Calculated properties

Si substituting for Ti at the (101) twin boundary in C54 TiSi2, substituting on the most compressed Ti site, one antisite atom per 0.80 nm², with a the shortest axis and c the longest by r2SCAN (remark: not checked against measurements) → E_seg relative to a substitutional site in bulk TiSi₂ (negative if bound) -0.04 eV
gaseous Si(CH3)2(N(CH3)2)(OSi(NH2)3) by ωB97X-D3(BJ) → μ 1.14 D
4H-SiC, Si-site Zr, 4H polytype, charge 0, on the Si site with 4 C at 1.88 to 1.89 Å, atom: C with 3 Si at 1.84 to 1.85 Å and 1 Zr at 2.11 Å, 2.1 Å from the defect by r2SCAN ΔSCF (remark: such values missed their lab check) → C 1s binding energy shift with respect to the corresponding site in the pristine bulk -0.66 eV, C 1s core-level binding energy shift relative to the average over C sites in the perfect crystal -0.69 eV, initial-state term of ΔEB(C 1s) (defective minus perfect crystal, same site) -0.55 eV, final-state term of the C 1s CLS (referenced to the equivalent site in the defect-free bulk) -0.11 eV
[Ge(C₂H₄NO₂)(OH)₃]⁰(aq), trigonal bipyramidal, singlet, ligand bound by 1 O on N and 1 carbonyl O, protonated at amide N; ligand, in any protonation state: acetohydroxamate by B3LYP-D4/C-PCM with no outer waters → length of the O–H bond to the most positive H atom 0.971 angstrom, zero-point energy 287.2 kJ/mol, CN of Ge 5
the reaction Rh(CH3CH(CH2)CH3)(PF3)2* → Rh(CH3C(CH2)CH3)(PF3)2* + H* on Al/Rh-terminated RhAl(110) by harmonic transition-state theory on r2SCAN+rVV10//rev-vdW-DF2 (remark: the same calculation in rev-vdW-DF2 missed its lab check on barriers; a bond is so stretched that an adsorbate may be little more than its pieces; further bonds break past the saddle) → common logarithm of the rate constant of the back reaction in s⁻¹ per site, at 300 °C and unit coverages 4.0
dissociation of SiF₄* into SiF₃* and F* on the Si-terminated (112) surface of tetragonal MoSi₂ precovered with 7.3 Si/nm², in-plane cell area 1.24 nm² by harmonic transition-state theory on rev-vdW-DF2 (remark: this method missed its lab check on clean surfaces' barriers; the search may have missed a lower arrangement of the layer) → log10 k_fwd (s⁻¹) at 200 °C 5.4, log10 k_fwd (s⁻¹) at 300 °C 6.5, log10 k_fwd (s⁻¹) at 400 °C 7.2, log10 of the reactive sticking probability at 300 °C -6.3
near-interface Si dangling bond with two O and one Si back-bonds at SiO₂ on Si(110), 1.4 Å into the amorphous SiO2 from interface 1, total charge 0, reaction: Si• + H2O → Si-OH + H by LC-ωPBE + transition-state theory with a kT/h prefactor (remark: one path at one site in one model; the released atom ends up bonded, not free; an end point may not be fully relaxed; more than one step, with one saddle converged; not checked against measurements) → decadic logarithm of the ZPVE-corrected rate constant of the reverse reaction in s⁻¹ at 125 °C -0.8, decadic logarithm of the ZPVE-corrected rate constant of the reverse reaction in s⁻¹ at 400 °C 5.0
amorphous oxide with a metal composition of In:Ga:Zn = 1:1:2, Zn atom (bonded to 4 O; 3.37 Å from the defect) at an O vacancy holding two H (charge +2; as one H on metal and a hydroxyl; the missing O was bonded to 2 In and 2 Zn; nearest metals Zn at 1.8 Å, In at 2.1 Å, In at 2.4 Å, Zn at 3.0 Å and Ga at 3.4 Å) by HSE06 on r2SCAN geometries (remark: such values missed their lab check; a learned potential made the glass) → ⁶⁷Zn NMR quadrupolar coupling parameter C_Q 20.4 MHz
interstitial hydrogen in amorphous gallium zinc oxide (Ga:Zn = 2:1), sample #5, 168 atoms by HSE06 + transition-state theory with r2SCAN prefactors (remark: a learned potential made the glass; the activation energy is too high, to judge by measurements) → log10 of the defect diffusion coefficient in cm²/s for charge state +1 at 100 °C -17.1, log10 of the defect diffusion coefficient in cm²/s for charge state +1 at 200 °C -14.0, log10 of the defect diffusion coefficient in cm²/s for charge state +1 at 300 °C -12.0, log10 of the defect diffusion coefficient in cm²/s for charge state +1 at 400 °C -10.6
surface decomposition of Ir(CH₂CHCHCH₂)* to Ir* + CH₂CHCHCH₂* over Ir(111) by harmonic transition-state theory on RPBE//rev-vdW-DF2 → log10 k_fwd (s⁻¹) at 200 °C -6.0, log10 k_fwd (s⁻¹) at 300 °C -3.0, log10 k_fwd (s⁻¹) at 400 °C -0.9, common logarithm of the rate constant of the back reaction in s⁻¹ per site, at 300 °C and unit coverages 7.2
SnH₄ on the hydroxylated (0001) face of alpha-phase Al₂O₃ bearing 15.3 bridging OH nm⁻², adsorbed without dissociation, 0.73/nm² by rev-vdW-DF2//r2SCAN+rVV10 (remark: not checked against measurements) → Ead (negative values indicate attraction to the surface) -0.34 eV
amorphous In-Ga-Zn oxide (In:Ga:Zn = 1:3:2), Zn atom (bonded to 4 O; 3.82 Å from the defect) at an O vacancy (charge +2; the missing O was bonded to 1 In, 1 Ga and 1 Zn; nearest metals Zn at 2.4 Å, In at 2.9 Å, Ga at 3.2 Å, Ga at 3.3 Å and Ga at 3.4 Å) by HSE06 on r2SCAN geometries (remark: such values missed their lab check; a learned potential made the glass) → ⁶⁷Zn NMR quadrupolar coupling parameter C_Q 25.6 MHz
N_O at the 180° domain wall on (110) in polar orthorhombic Hf₀.₅Zr₀.₅O₂ (space group Pca2_1), with the tetragonal pattern reversed and the polar layers in register, cations ordered in planes that alternate along c, charge -1, defect at (0.25, 0.25, 0.25) of the non-polar parent's cell, 4-fold O site, one defect per 74 Å² of wall by r2SCAN+rVV10 (remark: not checked against measurements; uncorrected for its images' field, which can attract the wall) → defect–domain-wall binding energy (positive = attractive) -0.008 eV, magnitude of ΔE between the domains on either side of the wall 0.020 eV
reaction of SiH₃N(CH₃)₂ with SiHCl₃ to form SiH₃SiCl₃ and HN(CH₃)₂ in the gas phase by r2SCAN-D4 on a saddle from the learned potential OrbMol-v2 (remark: not checked against measurements; DFT didn't confirm this saddle) → transition-state energy without ZPE or thermal corrections vs. the free reactants (singlet route, step 2 of 2) 98.1 kJ/mol
amorphous oxide with a metal composition of In:Ga:Zn = 1:2:1, O atom (bonded to 1 In, 1 Ga and 1 Zn; 3.50 Å from the defect) at an O vacancy (charge +2; the missing O was bonded to 3 In; nearest metals In at 2.3 Å, In at 2.5 Å, In at 2.7 Å, Ga at 3.3 Å and Ga at 3.9 Å) by LAK on r2SCAN geometries (remark: such values missed their lab check; a learned potential made the glass) → electric quadrupole coupling constant C_Q of the O-17 nucleus 4.34 MHz
amorphous hydrogenated silicon with 10 at.% hydrogen content (simulated as H₁₂Si₁₀₈), reaction Si-Si + NH3 → Si-NH2 + H-Si of one molecule with one Si-Si bond, at one 2.49 Å bond picked for a low transition state, with the attacked Si bonded to 4 Si, and the leaving Si to 4 Si at angles of 82°, 111° and 132° to the bond, in the product by r2SCAN+rVV10 (remark: a learned potential made the glass) → attacked-Si Bader charge 0.84 e, Bader charge of the leaving silicon 0.53 e, q_Bader(N of the molecule) -1.60 e, q_Bader(transferred H) -0.64 e
product-side complex on the gas-phase ligand-exchange pathway from RhCl₃ + Al(C₂H₅)₃ to Rh(C₂H₅)Cl₂ + Al(C₂H₅)₂Cl, multiplicity = 1 by ωB97X-D3(BJ) (remark: a ground state's spin is unsure) → entropy difference ΔS vs. free reactants (298 K, 1 bar) -209.7 J/(mol K)
a-InGaZnO₄ with a surface OH coverage of 6.9 per nm², reaction O-[C3H9Si]* + Hf(NMe2)4 → O-Hf(NMe2)3* + [C3H9Si]NMe2 (Hf(NMe2)4 = tetrakis(dimethylamido)hafnium) at a full inhibitor layer of (dimethylamino)trimethylsilane (bound by SiMe3(NMe2) + H* → SiC3H9* + C2H7N; 3.4 per nm²), A = 1.16 nm² per cell by HSE06-D3(BJ)//r2SCAN+rVV10 (remark: not checked against measurements; one patch of a glass that a learned potential made; the slab has a lower form) → reaction energy with the products still adsorbed, referenced to the separated reactants 1.70 eV, reaction energy to the fully separated products, referenced to the separated reactants 0.32 eV
α-quartz SiO₂ in P3₂21, no. 154, Si-site Zr neighboring Si-site As, charge state +1 by r2SCAN → net Bader charge of one silicon atom located 4.3 Å from the centre of the defect 3.22 e, net Bader charge of one silicon atom located 4.6 Å from the centre of the defect 3.23 e, net Bader charge of one oxygen atom located 5.0 Å from the centre of the defect -1.62 e
isolated Ru adatom at the B-type step (triangular microfacet) on Pt(111) by transition-state theory on r2SCAN+rVV10 with PBEsol's prefactor (remark: this method missed its lab check on barriers; the slab's magnetism may be an artefact) → hop frequency per pathway for crossing the descending step at 25 °C 20 s⁻¹, hop frequency per pathway for crossing the descending step at 100 °C 3500 s⁻¹, hop frequency per pathway for crossing the descending step at 250 °C 1.3e+06 s⁻¹, hop frequency per pathway for crossing the descending step at 400 °C 3.5e+07 s⁻¹
gas-phase DI process e⁻ + IrF₂(OH) → 2e⁻ + IrF₂⁺ + OH by ωB97M-V//ωB97X-D3(BJ) (remark: not checked against measurements) → thermodynamic energy threshold E_thr at 0 K 13.14 eV
Al(CH₃)₃I* → Al(CH₃)₃* + I* on Cu(111) by r2SCAN+rVV10//rev-vdW-DF2 (remark: this method puts whole depositions too far uphill; an adsorbate has partly split) → reaction energy at infinite separation of the adsorbed species -0.44 eV
MoOCl4 adsorbed on bare W(110), coverage 0.88 per nm², reacted: split into MoCl2 (on W), O (on W) and 2 × Cl (on W), 1 Mo-O and 2 Mo-Cl bonds opened by r2SCAN+rVV10 → length of the shortest adsorbate-to-surface Mo-W bond 2.44 angstrom, length of the shortest adsorbate-to-surface Cl-W bond 2.46 angstrom, length of the shortest adsorbate-to-surface O-W bond 2.03 angstrom
product complex of the gas-phase reaction HCl + Si(OH)3(Si(OH)3) → SiH(OH)3 + SiCl(OH)3, singlet; second reactant: a molecular model of an oxygen vacancy, which is an Si-Si bond; surface modeled: silica by ωB97X-D3(BJ) → Si–Cl distance (bond formed in the reaction) 2.06 angstrom, silicon-chlorine bond order from Mayer analysis for the bond that the reaction forms 1.13
gas-phase reaction SiH3(NEt2) → SiH2(NEt2) + H by PBE0-D3(BJ) → bond-breaking enthalpy at 298 K 350.2 kJ/mol, entropy change of the reaction at 298 K and 1 bar 116 J/(mol K)
gas-phase reaction HfCl4 + cyclo[CH2SiH2CH2SiH2] → Hf(CH2SiH2CH2SiH2Cl)Cl3, second reactant: a molecular model of a carbosilane ring of two Si; surface modeled: a low-k organosilicate by ωB97M-V//ωB97X-D3(BJ) (remark: another of the model's groups binds in the highest saddle, which may lie too low) → Eckart tunnelling factor κ at 100 °C for the highest TS 1, Eckart tunnelling factor κ at 200 °C for the highest TS 1, Eckart tunnelling factor κ at 300 °C for the highest TS 1, Eckart tunnelling factor κ at 400 °C for the highest TS 1
polar orthorhombic (Pca21) ZrO2 with In on 12.5% of the cation sites and Ta on 12.5% of the cation sites, stress-free, one quasi-random Zr24In4Ta4O64 cell, single domain, axis 1 the long one and 3 along the polarization as counted from fluorite by r2SCAN+rVV10 (remark: not checked against measurements) → d33 -2.9 pm/V, d31 -5.9 pm/V, d32 -2.2 pm/V, d15 -4.3 pm/V, d24 7.9 pm/V, d33,f piezo coefficient of a clamped thin film (c-axis direction) -5.11 pm/V
the gas-phase dissociative ionization e⁻ + SbO2(OH) → SbO(OH) + O⁺ + 2 e⁻ by PBE0-D3(BJ)//ωB97X-D3(BJ) (remark: not checked against measurements) → thermodynamic energy threshold E_thr at 0 K 15.95 eV
polar o-Hf₀.₅Zr₀.₅O₂ with 6.25% of the cations replaced by Ca and 3.12% of the O sites left vacant as compensation, one Hf₁₅Zr₁₅Ca₂O₆₂ quasi-random supercell as a single-domain (111) film, equibiaxial strain of 0%, Voigt axes set with 1 on the long axis and 3 on the polarization vector counted from the fluorite structure by r2SCAN (remark: not checked against measurements) → e33 -0.97 C/m², e31 -1.12 C/m², e32 -1.49 C/m², e15 -0.19 C/m², e24 0.60 C/m²
solid Ga(dmap)2(Me), crystalline molecular solid, P-1 symmetry, primitive-cell Z = 2 by r2SCAN+rVV10//rev-vdW-DF2 (remark: the same calculation in rev-vdW-DF2 missed its lab check on differences between like compounds) → sublimation energy excluding zero-point and thermal contributions 113.8 kJ/mol, ΔH_subl at T = 298 K 108.9 kJ/mol
N1 Ta1 in Fm-3m, no. 225, cleavage along the (100) plane, cleavage across an interplanar gap of 2.20 Å, exposing Ta and N atoms on each side by r2SCAN (remark: not checked against measurements; in r2SCAN the structure is unstable, or nearly so, even before it's strained; r2SCAN probably overstates the clean faces' magnetism) → rigid decohesion energy (sum over both surfaces, no relaxation) 3.74 J/m2, ideal cleavage strength (rigid separation) 36.8 GPa, crack opening at the maximum of the traction–separation curve 0.3 angstrom, unrelaxed cleavage energy per broken bond 1.13 eV
Si at the Σ3 (111)[1-10] symmetric tilt grain boundary in bcc Mo, substituting for Mo, 2.91 solute atoms per nm² by r2SCAN + Landauer transport (remark: this method missed its lab check on pure metals' clean boundaries) → ΔRA relative to the clean boundary 0.198 fΩ m², AR 0.983 fΩ m², electron reflection coefficient R (mean) 54.3 %, G/A (Landauer) 0.5527 ×10¹⁵ S/m²